Calculated properties

* GeSiSe<sub>4</sub> (P2<sub>1</sub>/c): r2SCAN+rVV10 density ρ 3.95 g/cc, decomposition energy ΔE<sub>d</sub> (compound minus competing phases) 8 meV atom⁻¹, cohesive energy (E<sub>coh</sub>) 3.68 eV atom⁻¹
* SrLa<sub>3</sub>SbSe<sub>4</sub> (R3): r²SCAN density ρ 5.89 g/cc, decomposition energy ΔE<sub>d</sub> (compound minus competing phases) 74 meV atom⁻¹, cohesive energy (E<sub>coh</sub>) 5.02 eV atom⁻¹
* AuF6Y (C2/c, #15): r²SCAN density ρ 5.31 g/cc, decomposition energy ΔE<sub>d</sub> (compound minus competing phases) 41 meV atom⁻¹, cohesive energy (E<sub>coh</sub>) 4.39 eV atom⁻¹
* MgSiO<sub>3</sub> (P6<sub>3</sub>/mmc): r²SCAN density ρ 3.59 g/cc, decomposition energy ΔE<sub>d</sub> (compound minus competing phases) 302 meV atom⁻¹, cohesive energy (E<sub>coh</sub>) 5.75 eV atom⁻¹; vs expt.: MgSiO3 (phase not stated): density = 3.19 g/cm³ (monoclinic)
* HfSi<sub>2</sub>N<sub>4</sub> (P2<sub>1</sub>/c): r²SCAN density ρ 6.22 g/cc, decomposition energy ΔE<sub>d</sub> (compound minus competing phases) 75 meV atom⁻¹, cohesive energy (E<sub>coh</sub>) 6.38 eV atom⁻¹
* Al<sub>4</sub>Ge<sub>3</sub> (aluminum germanide) (Pnnm): r²SCAN density ρ 3.55 g/cc, decomposition energy ΔE<sub>d</sub> (compound minus competing phases) 31 meV atom⁻¹, cohesive energy (E<sub>coh</sub>) 3.68 eV atom⁻¹
* VO<sub>2</sub> (vanadium oxide) (P4<sub>2</sub>/m): r2SCAN+U density ρ 4.65 g/cc, decomposition energy ΔE<sub>d</sub> (compound minus competing phases) 8 meV atom⁻¹; vs expt.: VO2 (P21/c): density = 4.65 g/cm³ (specific gravity)
* Cs<sub>2</sub>CdGe<sub>4</sub> (cesium cadmium germanide) (Fddd): r²SCAN density ρ 4.13 g/cc, decomposition energy ΔE<sub>d</sub> (compound minus competing phases) 25 meV atom⁻¹, cohesive energy (E<sub>coh</sub>) 2.74 eV atom⁻¹
* Ge3MoN4 (R-3m): r²SCAN density ρ 6.23 g/cc, decomposition energy ΔE<sub>d</sub> (compound minus competing phases) 214 meV atom⁻¹, cohesive energy (E<sub>coh</sub>) 4.60 eV atom⁻¹, total density of states (TDOS) at E<sub>F</sub> 0.24 per eV per atom
* YPtCrO<sub>5</sub> (yttrium platinum chromium oxide) (I4/mmm): r2SCAN+U density ρ 5.89 g/cc, decomposition energy ΔE<sub>d</sub> (compound minus competing phases) 296 meV atom⁻¹
* CrN (P-6m2): r²SCAN density ρ 6.46 g/cc, cohesive energy (E<sub>coh</sub>) 4.67 eV atom⁻¹, total density of states (TDOS) at E<sub>F</sub> 0.364 per eV per atom; vs expt.: CrN (B1, Fm-3m): density = 6.1 g/cm³ (X-ray density); CrN (NaCl type, Fm-3m): cohesive energy = 5.14 eV per atom
* Ta<sub>3</sub>Mo<sub>3</sub>C (tantalum molybdenum carbide) (Fd-3m): r²SCAN density ρ 13.03 g/cc, decomposition energy ΔE<sub>d</sub> (compound minus competing phases) 146 meV atom⁻¹, cohesive energy (E<sub>coh</sub>) 7.14 eV atom⁻¹, total density of states (TDOS) at E<sub>F</sub> 0.51 per eV per atom
* KCr3Si2O9 (P63/mmc): r²SCAN density ρ 3.59 g/cc, cohesive energy (E<sub>coh</sub>) 5.72 eV atom⁻¹
* Ga<sub>2</sub>WN<sub>4</sub> (gallium tungsten nitride) (Pmn2<sub>1</sub>): r²SCAN density ρ 7.80 g/cc, decomposition energy ΔE<sub>d</sub> (compound minus competing phases) 275 meV atom⁻¹, cohesive energy (E<sub>coh</sub>) 4.99 eV atom⁻¹
* YAl<sub>3</sub>Se<sub>6</sub> (yttrium aluminum selenide) (C2/c): r2SCAN+rVV10 density ρ 4.25 g/cc, decomposition energy ΔE<sub>d</sub> (compound minus competing phases) 29 meV atom⁻¹, cohesive energy (E<sub>coh</sub>) 4.45 eV atom⁻¹
* Zn2Sb2O5 (Pbam), no spin: r2SCAN+U+rVV10 density ρ 6.00 g/cc